Simulation summary

MACE-MPA-0 (machine-learned potential) run on AgPd4Re (Pmmm) finished: arithmetic mean of the Voigt and Reuss shear moduli = 69.19 GPa, Young's modulus E in the Hill approximation = 182.7 GPa, Voigt-Reuss-Hill Poisson ratio ν_VRH = 0.320, speed of sound (longitudinal, polycrystalline) = 4.513 km s⁻¹, speed of sound (shear waves, polycrystal) = 2.322 km s⁻¹, elastic Debye temperature θ_D = 310.3 K
r²SCAN+rVV10 run on In4CuO7 (C2/m) finished: N(E) within ~0.4 eV of E_F = 0.079 states/eV per atom
r²SCAN-L run on Al2Ir (Fm-3m), uniaxially strained by +2% along [111], zero transverse strain finished: N(E) within ~0.2 eV of E_F = 0.429 states/eV per atom, average band velocity magnitude at E_F = 8.324 10⁵ m/s, E(ε) − E(0) = 3.745 meV per atom, applied uniaxial stress (σ > 0 for tension) = 3.949 GPa
r2SCAN meta-GGA run on SrGeF (R-3m) finished: m_e* = 0.09 m_e